First-principles data

- cobalt gallium germanide Co2GaGe (P21, no. 4), (100)-oriented surface: r2SCAN meta-GGA (remark: on (100), next to Co) energy barrier for H2 dissociation from the molecularly adsorbed state (r²SCAN) 0.08 eV, H2 dissociation TS energy (r2SCAN) -0.46 eV, r2SCAN final-state (FS) energy of H2 split into neighbouring adsorbates -0.46 eV
- intermetallic NiCuBi(111) slab (Fm-3m, no. 225): r2SCAN meta-GGA (remark: on the first side of (111), next to Cu and Ni) energy barrier for H2 dissociation from the molecularly adsorbed state (r²SCAN) 0.07 eV, H2 dissociation TS energy (r2SCAN) -0.31 eV, r2SCAN final-state (FS) energy of H2 split into neighbouring adsorbates -0.37 eV
- Sr5LaV2O7N3(101) slab (P-1, no. 2): r2SCAN meta-GGA (remark: on (101), next to O and Sr) energy barrier for H2 dissociation from the molecularly adsorbed state (r²SCAN) 0.17 eV, E_a(H2(g) dissociative adsorption, r2SCAN) 0.03 eV, r2SCAN final-state (FS) energy of H2 split into neighbouring adsorbates -1.13 eV, H2 dissociation TS energy (r2SCAN) 0.03 eV
- BaLaSiO3N(001) slab (Pnma, no. 62): r2SCAN meta-GGA (remark: on (001), next to Ba, La and N) energy barrier for H2 dissociation from the molecularly adsorbed state (r²SCAN) 0.10 eV, H2 dissociation TS energy (r2SCAN) -0.05 eV, r2SCAN final-state (FS) energy of H2 split into neighbouring adsorbates -0.82 eV
- layered perovskite Sr2MoO4(001) slab (I4/mmm, no. 139): r2SCAN meta-GGA (remark: on (001), nearest to O and Sr) energy barrier for H2 dissociation from the molecularly adsorbed state (r²SCAN) 0.13 eV, E_a(H2(g) dissociative adsorption, r2SCAN) 0.03 eV, H2 dissociation TS energy (r2SCAN) 0.03 eV
- Co3GeAs2(011) slab (Pnma, no. 62): r2SCAN meta-GGA (remark: on (011), next to Co) energy barrier for H2 dissociation from the molecularly adsorbed state (r²SCAN) 0.09 eV, H2 dissociation TS energy (r2SCAN) -0.20 eV, r2SCAN final-state (FS) energy of H2 split into neighbouring adsorbates -0.31 eV
- NiCu5SnGe (Pm), (010) surface: r2SCAN meta-GGA (remark: on the NiCu2Sn side of (010), next to Cu and Ni) energy barrier for H2 dissociation from the molecularly adsorbed state (r²SCAN) 0.05 eV, H2 dissociation TS energy (r2SCAN) -0.18 eV, r2SCAN final-state (FS) energy of H2 split into neighbouring adsorbates -0.39 eV
- TiGeSi(113) slab (Fdd2, no. 43): r2SCAN meta-GGA (remark: on the second side of (113), next to Ti) energy barrier for H2 dissociation from the molecularly adsorbed state (r²SCAN) 0.35 eV, H2 dissociation TS energy (r2SCAN) -0.03 eV